r2SCAN+rVV10 run on LiCdSb (F-43m) finished: one-dimensional r.m.s. amplitude of vibration of lithium atoms at 298 K = 0.161 Å, one-dimensional r.m.s. amplitude of vibration of cadmium atoms at 298 K = 0.126 Å, one-dimensional r.m.s. amplitude of vibration of antimony atoms at 298 K = 0.108 Å
r2SCAN+rVV10 run on ZrRuI6 (P31m) finished: one-dimensional r.m.s. amplitude of vibration of zirconium atoms at 298 K = 0.124 Å, one-dimensional r.m.s. amplitude of vibration of ruthenium atoms at 298 K = 0.118 Å, one-dimensional r.m.s. amplitude of vibration of iodine atoms at 298 K = 0.148 Å
r2SCAN meta-GGA run on SnNbS2 (P63/mmc) finished: one-dimensional r.m.s. amplitude of vibration of tin atoms at 298 K = 0.142 Å, one-dimensional r.m.s. amplitude of vibration of niobium atoms at 298 K = 0.069 Å, one-dimensional r.m.s. amplitude of vibration of sulfur atoms at 298 K = 0.078 Å
r2SCAN+U run on Fe2Ge3O8 (C2/m) finished: one-dimensional r.m.s. amplitude of vibration of iron atoms at 298 K = 0.075 Å, one-dimensional r.m.s. amplitude of vibration of germanium atoms at 298 K = 0.061 Å, one-dimensional r.m.s. amplitude of vibration of oxygen atoms at 298 K = 0.071 Å
r2SCAN+U run on h-MnScO3 finished: one-dimensional r.m.s. amplitude of vibration of manganese atoms at 298 K = 0.066 Å, one-dimensional r.m.s. amplitude of vibration of scandium atoms at 298 K = 0.064 Å, one-dimensional r.m.s. amplitude of vibration of oxygen atoms at 298 K = 0.072 Å
r2SCAN+U run on vanadyl diphosphate (Pbcn) finished: one-dimensional r.m.s. amplitude of vibration of vanadium atoms at 298 K = 0.063 Å, one-dimensional r.m.s. amplitude of vibration of phosphorus atoms at 298 K = 0.063 Å, one-dimensional r.m.s. amplitude of vibration of oxygen atoms at 298 K = 0.088 Å
r2SCAN meta-GGA run on erbium orthoniobate (C2/c) finished: one-dimensional r.m.s. amplitude of vibration of erbium atoms at 298 K = 0.064 Å, one-dimensional r.m.s. amplitude of vibration of niobium atoms at 298 K = 0.062 Å, one-dimensional r.m.s. amplitude of vibration of oxygen atoms at 298 K = 0.081 Å
r2SCAN meta-GGA run on y-YPS finished: one-dimensional r.m.s. amplitude of vibration of yttrium atoms at 298 K = 0.068 Å, one-dimensional r.m.s. amplitude of vibration of silicon atoms at 298 K = 0.064 Å, one-dimensional r.m.s. amplitude of vibration of oxygen atoms at 298 K = 0.084 Å
r2SCAN meta-GGA run on In3GaO6 (Ia-3) finished: one-dimensional r.m.s. amplitude of vibration of indium atoms at 298 K = 0.062 Å, one-dimensional r.m.s. amplitude of vibration of gallium atoms at 298 K = 0.066 Å, one-dimensional r.m.s. amplitude of vibration of oxygen atoms at 298 K = 0.073 Å
r2SCAN meta-GGA run on SrZn2P2 (P-3m1) finished: one-dimensional r.m.s. amplitude of vibration of strontium atoms at 298 K = 0.087 Å, one-dimensional r.m.s. amplitude of vibration of zinc atoms at 298 K = 0.097 Å, one-dimensional r.m.s. amplitude of vibration of phosphorus atoms at 298 K = 0.081 Å
r2SCAN meta-GGA run on ZrRhSn (P-62c) finished: one-dimensional r.m.s. amplitude of vibration of zirconium atoms at 298 K = 0.078 Å, one-dimensional r.m.s. amplitude of vibration of rhodium atoms at 298 K = 0.076 Å, one-dimensional r.m.s. amplitude of vibration of tin atoms at 298 K = 0.073 Å
r2SCAN meta-GGA run on Ba3NiON2 (P4/mmm) finished: one-dimensional r.m.s. amplitude of vibration of barium atoms at 298 K = 0.099 Å, one-dimensional r.m.s. amplitude of vibration of nickel atoms at 298 K = 0.091 Å, one-dimensional r.m.s. amplitude of vibration of oxygen atoms at 298 K = 0.132 Å, one-dimensional r.m.s. amplitude of vibration of nitrogen atoms at 298 K = 0.108 Å
r2SCAN+U run on natisite-type lithium vanadyl silicate finished: one-dimensional r.m.s. amplitude of vibration of lithium atoms at 298 K = 0.151 Å, one-dimensional r.m.s. amplitude of vibration of vanadium atoms at 298 K = 0.066 Å, one-dimensional r.m.s. amplitude of vibration of silicon atoms at 298 K = 0.063 Å, one-dimensional r.m.s. amplitude of vibration of oxygen atoms at 298 K = 0.092 Å
r2SCAN+U run on alpha-Sr2VO4 (I4/mmm) finished: one-dimensional r.m.s. amplitude of vibration of strontium atoms at 298 K = 0.078 Å, one-dimensional r.m.s. amplitude of vibration of vanadium atoms at 298 K = 0.061 Å, one-dimensional r.m.s. amplitude of vibration of oxygen atoms at 298 K = 0.087 Å
r2SCAN+U run on CaLaBiFeO6 (Pc) finished: one-dimensional r.m.s. amplitude of vibration of calcium atoms at 298 K = 0.094 Å, one-dimensional r.m.s. amplitude of vibration of lanthanum atoms at 298 K = 0.081 Å, one-dimensional r.m.s. amplitude of vibration of bismuth atoms at 298 K = 0.067 Å, one-dimensional r.m.s. amplitude of vibration of iron atoms at 298 K = 0.068 Å, one-dimensional r.m.s. amplitude of vibration of oxygen atoms at 298 K = 0.096 Å
r2SCAN meta-GGA run on CoSF (P2/m) finished: one-dimensional r.m.s. amplitude of vibration of cobalt atoms at 298 K = 0.078 Å, one-dimensional r.m.s. amplitude of vibration of sulfur atoms at 298 K = 0.072 Å, one-dimensional r.m.s. amplitude of vibration of fluorine atoms at 298 K = 0.096 Å